## orthorhombic Ru2CaSrP2 (space group Imma)
PET-OMat-S (machine-learned potential) results
remark: doubtful: the cell and its end members may not have kept one structure
energy of mixing from SrRuP and CaRuP in the P4/nmm structure: -3.469 meV/atom